When v_Li^{0} in tetragonal Li2HgBr4 (No. 111) (simulation box of 28 atoms) is calculated with r²SCAN, the mean outward shift of the defect site's first shell of neighbours is -0.173 Å and the largest shift of a host atom is 0.218 Å.

When a neutral O vacancy (site 3 of 3) in Sr3IrO6 (P21/c) (40-atom cell) is calculated with r²SCAN (remark: not the ground state), the mean outward shift of the defect site's first shell of neighbours is 0.164 Å and the largest shift of a host atom is 0.844 Å.